Computed values

With r²SCAN ΔSCF, we obtain for substitutional tellurium on the oxygen site in baddeleyite-type HfO2 (charge 0, on the O site with 3 Hf at 2.04 to 2.14 Å, atom: Hf with 6 O at 2.02 to 2.38 Å and 1 Te at 2.58 Å, 2.6 Å from the defect) (remark: such values missed their lab check, which had only other elements; the frozen core may make Hf's shifts 10 to 20% too large) a core-level Hf 4f binding-energy shift (relative to the perfect crystal) of -0.51 eV, an initial-state part of the Hf 4f shift (relative to the perfect crystal) of -0.18 eV and a final-state (screening) part of the Hf 4f shift (relative to the perfect crystal) of -0.33 eV.